Computed values

Within DFT-PBE, AlAsGaSb (R3m) (remark: doubtful: the gap is so narrow that the bands may be inverted) is found to have a me* of 0.04 mₑ. Within DFT-PBE, BaMgO6ReSr (F-43m) (uniaxial strain ε = +0.75% along [001]) is found to have a cell volume per atom of 13.2 Å³ per atom.